Cu₂AgNi₃O₆ (C2/m)
functional: OFR2
remark: doubtful: it includes the strain energy of another functional's geometry
ΔH_mix relative to CuNiO₂ (C2/m) and AgNiO₂ (C2/m): 49.10 meV per atom